Calculated properties

According to r²SCAN, Y4Zr3O12 in P1 (temperature: 300) has a κph ∥ c (300 K, BTE, r2SCAN) of 2.96 W/m·K. At the r²SCAN level, Zn2SrO3 in Cmc21 (temperature: 300) shows a κph ∥ c (300 K, BTE, r2SCAN) of 5.22 W/m·K.